Simulation summary

## wurtzite GaN, complex of an As dopant on a N site and a Sc dopant on a Ga site, charge +2, spin 1, about Cs symmetry, nucleus: Ga with 4 N at 1.92 to 1.97 Å, 5.01 Å from the atom with the most spin, mean of 2 alike
r2SCAN on HSE06 geometries results
e²qQ/h for ⁶⁹Ga: 11.4 MHz
N↑ − N↓ in the atom's Voronoi cell: 0.005 electrons

## amorphous In-Ga-Zn-O (In:Ga:Zn = 2:1:3), O atom (bonded to 2 In and 2 Zn; 3.04 Å from the defect) at an O vacancy (charge +2; the missing O was bonded to 2 In and 1 Zn; nearest metals In at 2.3 Å, In at 2.5 Å, Zn at 2.8 Å, Ga at 2.9 Å and Ga at 3.0 Å)
r2SCAN results
remark: not checked against measurements; a learned potential made the glass; without the cell's charged background, about 0.2 eV higher per unit of positive charge; with the core hole its sign may differ
O 1s binding energy shift without final-state effects, relative to the O average in the defect-free film: 0.12 eV
initial-state oxygen 1s core-electron binding energy minus that of the same atom without the defect: 0.21 eV

## the aqueous reaction CH3C(O)OOH + SiF3(Ge(GeH3)3) → CH3COOH + SiF3(OGe(GeH3)3), undissociated molecules at 1 mol/L in pure water, no explicit solvent
ωB97M-V/SMD//B3LYP-D4 results
remark: checked against only a few measurements
Δ_rG(25 °C): -451.7 kJ/mol
electronic energy change of the reaction: -455.5 kJ/mol

## aqueous conversion of [Fe(C2H3N3)2(H2O)4]²⁺ (octahedral, quintet, ligand bound by 2 ring N, protonated at ring N ×2) to [Fe(C2H3N3)2(H2O)3]²⁺ (trigonal bipyramidal, quintet, ligand bound by 2 ring N, protonated at ring N ×2), balanced by liquid water; ligand, in any protonation state: 1,2,4-triazole
LC-ωPBE-D3(BJ)/SMD//B3LYP-D4 with no outer waters results
remark: not checked against measurements
change in standard Gibbs free energy at 25 °C: -1.6 kJ/mol

## Al₇ScN₈ (No. 8), Cd dopant on an Al site, alloy with ordered site occupancy, 2a crystallographic site with 4 adjacent nitrogen atoms, 1.91 Å away on average
r2SCAN results
cadmium Bader net charge at a total defect charge of 0: 0.97 e
cadmium Bader net charge at a total defect charge of -1: 0.93 e

## HF* → F* + H* elementary step on the (112) facet of tetragonal WSi₂ (Si termination, 16.9 F/nm² precoverage), simulation cell of 1.24 nm² in the surface plane
r2SCAN+rVV10//rev-vdW-DF2 results
remark: the same calculation in rev-vdW-DF2 missed its lab check on clean surfaces' barriers; the layer has a lower arrangement that the search missed; the surface itself rearranges; may include a further rebuilding of the surface
saddle-point energy with respect to the gaseous reactant: 0.41 eV
coverage-induced shift of the transition-state energy from its clean-surface value, both relative to the gas phase: 0.42 eV

## diffusion of the Si vacancy along the coincidence interface of Si-terminated CoSi2(111) with two sheets of graphene, lattice-matched at 3:7 surface cells with a 10.9° twist, mismatch strain of 0.1% and 0.1% taken up by graphene
RPBE+D4 results
remark: the same calculation in r2SCAN missed its lab check; an idealized interface; its electronic state is unsure; its dispersion energy is unsure
segregation energy relative to the same defect in bulk CoSi₂ (negative = favourable): -0.98 eV

## Ta₄N₅ (No. 87), Sc dopant on a Ta site
r2SCAN results
Bader charge on Sc: 1.81 e
magnetic moment on the Sc atom: 0 Bohr magnetons
trace of the relaxation volume tensor: 1.9 Å³
shortest Sc-N interatomic distance: 2.14 Å

## Ga-on-Al substitutional defect near the amorphous Al₂O₃/amorphous InGa₃Zn₂O₈ heterointerface, 0.3 Å into the amorphous Al2O3 from interface 2, at a site bonded to 4 O, Fermi level at the VBM of amorphous InGa3Zn2O8, against α-Ga and fcc Al
HISS results
remark: one site in one model; a hybrid's energy for a metal is a doubtful reference; not checked against measurements
E_form(q = +2): -0.19 eV
E_form(q = +1): 1.77 eV
E_form(q = 0): 3.01 eV

## Al₄Sb₃As (No. 215), Mn dopant on an Al site, ordered alloy, chemical potentials referenced to the elemental phases
HSE06 results
remark: a hybrid suits this metal reservoir poorly; not checked against measurements
formation energy with the Fermi level at midgap: 0.09 eV
most stable charge state with the Fermi level at midgap: -1 e
ΔE_f(q = -1) with the Fermi energy at the VBM: 0.80 eV

## wurtzite AlN (No. 186), complex of a B dopant on an Al site and a Li dopant on an Al site, q = 0, S = 1, approximate C1 symmetry
HSE06 results
sum of Al atomic spin populations: 0.01 electrons
sum of B atomic spin populations: -0.01 electrons
sum of Li atomic spin populations: 0.06 electrons
sum of N atomic spin populations: 1.95 electrons

## stibnite (Sb₂S₃), Zn in an interstitial position
r2SCAN+rVV10 with HSE06 band edges results
remark: a lower state may be missing
trap level E_t − E_v (2+/0): 1.12 eV
trap depth E_c − E_t (2+/0): 0.71 eV

## reaction of H₂O₂ with Y(OH)F(H₂O)–OY(OH)₂(H₂O) (model compound for Y₂O₃) in water that cleaves the Y–O linkage but not the reagent's O–O bond, 3 additional explicit H₂O, etchant at 1 mol L⁻¹, path starting with binding of the new group at the metal center
ωB97M-V/C-PCM//B3LYP-D4 results
remark: this method missed its lab check; includes the metal's uptake of water; the metal may hold too few waters; forms with a further bridge, which can be much lower, were left out
G(reactant complex) − G(separated reactants) at 25 °C: -133.2 kJ/mol
relative Gibbs energy of TS1 (Y-O bond forming and H transfer, 25 °C, separated reactants taken as zero): -115.2 kJ/mol
Gibbs free energy of the intermediate (bond intact, new non-water ligand on the metal) relative to the separated reactants at 25 °C: -163.2 kJ/mol
ΔG(isolated reactants → transition state 2) for cleavage of the Y–O bond at 25 °C: -105.7 kJ/mol
ΔG of the product complex vs. separated reactants (25 °C): -121.0 kJ/mol

## SOCl2 adsorbed on Ir(111), with a quarter layer of O in fcc hollows (2×2), coverage 0.98 per nm², intact
r2SCAN+rVV10 results
remark: at best metastable, as a reacted form is lower in r2SCAN+rVV10
surface deformation energy: 0.29 eV
adsorbate deformation energy: 0.03 eV
interaction energy (E_int) of the distorted fragments, adsorbate and surface: -1.73 eV
nonlocal correlation contribution to the adsorption energy (dispersion): -0.52 eV
ΔE_ZPE on adsorption: 0.04 eV
ω_max of the adsorbate (harmonic): 1250 1/cm

## reaction Sc(cyclo[CCHCHCHCH])CpCl* → ScCpCl* + cyclo[CCHCHCHCH]* on Al/Sc-terminated Al3Sc(111)
harmonic transition-state theory on r2SCAN+rVV10//rev-vdW-DF2 results
remark: the same calculation in rev-vdW-DF2 missed its lab check on barriers; an adsorbate's ring lies on the surface, and has nearly left its metal
log10 of the rate constant of the forward reaction in s⁻¹ at 200 °C: 5.5
log10 of the rate constant of the forward reaction in s⁻¹ at 300 °C: 6.8
log10 of the rate constant of the forward reaction in s⁻¹ at 400 °C: 7.7

## A-La₂O₃, complex of a F dopant on an O site and a Hf dopant on a La site, charge -1, spin 1/2, on the O site with 6 La at a mean 2.73 Å, about C1 symmetry, nucleus: La with 6 O at 2.35 to 2.91 Å and 1 F at 2.76 Å, with the most spin
PBEsol on HSE06 geometries results
remark: the cell is far too small for this state
N↑ − N↓ in the atom's Voronoi cell: 0.112 electrons

## beta-Ga₂O₃ (No. 12), complex of a Ca dopant on a Ga site and a Ti dopant on a Ga site, energetically preferred configuration in each charge state
r2SCAN results
remark: not checked against measurements
P_min (q = 0), lowest principal value of the elastic dipole tensor P_ij (P > 0 for expansion): 13.0 eV
P_2 (q = 0), elastic dipole tensor eigenvalue with P_1 ≤ P_2 ≤ P_3 (positive for expansion): 14.8 eV
maximum eigenvalue of the elastic dipole tensor P_ij for q = 0 (positive = expansive): 17.7 eV

## intermediate in the aqueous cleavage of the Ge-Ge bond of GeH3-GeH3 (a cluster model of germanium) by OH⁻ with N(CH3)4⁺, 3 further explicit waters, etchant at 1 mol/L, its parts already together, direct path with no adduct; at this point: with the bond broken and a new group on the center
B3LYP-D4/C-PCM results
length of the Ge–Ge bond to the leaving group: 4.385 Å
interatomic distance between Ge and O in the new bond: 1.829 Å
angle between the newly bound group and the leaving group at the reaction center: 45 °

## SnF₄ surface with (001) orientation, reaction SnI2* + F* + SiI4(g) → SnI3* + SiFI3(g) at a top Sn atom (originally bonded to 6 F), lateral cell area of 1.65 nm²
ωB97M-V//r2SCAN+rVV10 results
remark: not checked against measurements; a state may be metastable
ligand uptake energy (negative = exothermic): -0.46 eV

## m-ZrO₂, complex of a Ge dopant on a Zr site and a Sr dopant on a Zr site, charge -1, spin 1/2, about C1 symmetry, nucleus: O with 1 O at 2.12 Å and 3 Zr at 2.13 to 2.16 Å, with the most spin
HSE06 results
remark: this charge is never the stable one
¹⁷O Fermi contact term: -72.2 MHz
A_dip(¹⁷O) (A∥ = A_iso + 2A_dip): -82.0 MHz
e²qQ/h for ¹⁷O: -7.18 MHz
η: 0.20
N↑ − N↓ in the atom's Voronoi cell: 0.501 electrons
PAW-sphere s spin population of the atom: 0.012 electrons

## amorphous GaZnO_x (Ga/Zn = 5/1), Ga atom (bonded to 5 O; 3.85 Å from the defect) at an O vacancy (charge 0; the missing O was bonded to 3 Ga; nearest metals Ga at 1.5 Å, Ga at 1.7 Å, Ga at 2.9 Å, Ga at 3.0 Å and Zn at 3.5 Å)
r2SCAN results
remark: such values missed their lab check; a learned potential made the glass
⁷¹Ga quadrupolar coupling constant C_Q: 12.6 MHz
quadrupole asymmetry parameter η: 0.80

## decomposition of adsorbed (CH₃)₂NNH₂ to adsorbed N(CH₃)₂ and adsorbed NH₂ on Rh(111) with 9.9 preadsorbed F atoms per nm², simulation cell of 1.01 nm² in the surface plane
optB88-vdW//rev-vdW-DF2 results
remark: the same calculation in rev-vdW-DF2 missed its lab check on clean surfaces' barriers; the barrier may be too high, as the path starts above the reactants' lowest state; any barrier to entering the layer is left out
saddle-point energy with respect to the gaseous reactant: -1.89 eV

## reaction Cu(P(CH3)3)Cp(g) + 1/2 CH3CH(CH3)OH(g) → Cu(s) + CpH(g) + P(CH3)3(g) + 1/2 CH3C(CH3)O(g)
ωB97M(2) with measured sublimation enthalpies results
remark: the same calculation in ωB97M-V missed its lab check
enthalpy of reaction at 298 K: 0.59 eV

## Sc at the Σ3 (110) twist grain boundary in bcc Mo, substituting for Mo, 2.37 solute atoms per nm²
PBEsol + Landauer transport results
remark: the same calculation in r2SCAN missed its lab check on pure metals' clean boundaries; the solute hardly binds there; the solute's site lies off the boundary plane; the solute changed the boundary's structure; may not be converged
RA_doped − RA_clean: 0.19 fΩ m²
resistance-area product: 0.930 fΩ m²
mean electron reflectance: 52.7 %
G/A (Landauer): 0.5665 ×10¹⁵ S/m²